First-principles data

Ta4Nb2W3 (I4/mmm, no. 139); DFT-r2SCAN; Fermi velocity (RMS average): 5.84 10⁵ m/s; plasma frequency along the a axis: 7.72 eV; ħω_p,b: 7.72 eV; c-axis plasma frequency: 5.83 eV
orthorhombic MnAl6; DFT-r2SCAN; Fermi velocity (RMS average): 4.30 10⁵ m/s